1. gas-phase reaction Ir(thd)(CO)2 + NH3 → Ir(NH2)(CO)2 + Hthd, thd: 2,2,6,6-tetramethyl-3,5-heptanedionato: PBE0-D3(BJ) (remark: not checked against measurements) ΔH$_{rxn}$ at 298 K 125.6 kJ/mol, ΔS$_{rxn}$ at 298 K and 1 bar 51 J/(mol K)
2. the gas-phase reaction SbH2(iPr) → SbH + C3H8: CCSD(T)//PBE0-D3(BJ) (remark: not checked against measurements) ΔH$_{rxn}$ at 298 K 63.3 kJ/mol
3. the gas-phase reaction (CH3)2NNH2 → CH3NCH2 + NH3: r²SCAN-D4//PBE0-D3(BJ) (remark: not checked against measurements) Δ$_{r}$H(298 K) -40.8 kJ/mol
4. gas-phase reaction N(CH3)3 → N(CH3)2 + CH3: optB88-vdW//PBE0-D3(BJ) Δ$_{r}$H(298 K) 313.3 kJ/mol
5. the gas-phase reaction Al(CH3)I2 → AlI2 + CH3: PBE0-D3(BJ) (remark: not checked against measurements) Δ$_{r}$H(298 K) 319.1 kJ/mol, ΔS$_{rxn}$ (298 K, 1 bar) 155 J/(mol K)
6. the gas-phase reaction MoOF4 + SiH3NHSiH3 → MoO(N(SiH3)2)F3 + HF, second reactant: a molecular model of an imide bridge; surface modeled: silicon nitride: PW6B95-D3(BJ)//ωB97X-D3(BJ) (remark: not checked against measurements) Δ$_{r}$H(298 K) 23.8 kJ/mol
7. the gas-phase reaction CHICO → CHCO + I: CCSD(T)//PBE0-D3(BJ) Δ$_{r}$H(298 K) 227.5 kJ/mol
8. gas-phase ligand exchange between GeH$_{4}$ and SiH$_{3}$N(CH$_{3}$)$_{2}$ to form GeH$_{3}$N(CH$_{3}$)$_{2}$ and SiH$_{4}$: r²SCAN-D4//ωB97X-D3(BJ) (remark: not checked against measurements) Δ$_{r}$H(298 K) 45.7 kJ/mol
9. the gas-phase ligand exchange CuCl + SiH2I2 → CuI + SiH2ClI: ωB97M-V//ωB97X-D3(BJ) (remark: not checked against measurements) Δ$_{r}$H(298 K) -56.5 kJ/mol, ΔG$_{rxn}$ (100 °C, 1 bar) -58.9 kJ/mol, ΔG$_{rxn}$ (200 °C, 1 bar) -59.6 kJ/mol, ΔG$_{rxn}$ (300 °C, 1 bar) -60.4 kJ/mol, ΔG$_{rxn}$ (400 °C, 1 bar) -61.2 kJ/mol
10. gas-phase reaction Al(C2H5)2Br → Al(C2H5)Br + C2H5: r²SCAN+rVV10//PBE0-D3(BJ) (remark: not checked against measurements) Δ$_{r}$H(298 K) 288.8 kJ/mol
11. gas-phase reaction Co(acac)(C2H4)2 + H2 → CoH(C2H4)2 + Hacac, acac: acetylacetonato: ωB97M-V//PBE0-D3(BJ) (remark: not checked against measurements; a ground state's spin is unsure) ΔH$_{rxn}$ at 298 K 142.1 kJ/mol, ΔG (298 K, 1 bar) 121 kJ/mol, ΔG (500 K, 1 bar) 104 kJ/mol, ΔG (700 K, 1 bar) 89 kJ/mol
12. gas-phase reaction Ru(chd)(CO)3 → Ru(CO)3 + chd, chd: 1,3-cyclohexadiene: CCSD(T)//PBE0-D3(BJ) (remark: not checked against measurements) Δ$_{r}$H(298 K) 283.1 kJ/mol
13. oxidative addition reaction Rh(Me-amd)(CO)$_{2}$(g) + SiH$_{4}$(g) → RhH(Me-amd)(SiH$_{3}$)(CO)$_{2}$(g), Me-amd: N,N'-dimethylacetamidinate: PBE0-D3(BJ)//ωB97X-D3(BJ) (remark: the same calculation in ωB97M-V missed its lab check on transition metals' reaction enthalpies) Δ$_{r}$H(298 K) -9.8 kJ/mol
14. gas-phase reaction SiI3N(CH3)2 → CH3NCH2 + SiHI3: r²SCAN-D4//PBE0-D3(BJ) (remark: not checked against measurements) Δ$_{r}$H(298 K) 163.0 kJ/mol
15. gas-phase reaction Pt(acac)2 → Pt(CH3C(O)CHCO)(acac) + CH3, acac: acetylacetonate: r²SCAN+rVV10//PBE0-D3(BJ) (remark: not checked against measurements) Δ$_{r}$H(298 K) 290.9 kJ/mol
16. gas-phase reaction MoCl6 + H2O → MoCl5(OH) + HCl: PBE0-D3(BJ) (remark: not checked against measurements) ΔH$_{rxn}$ at 298 K -0.2 kJ/mol, ΔS$_{rxn}$ at 298 K and 1 bar 20 J/(mol K)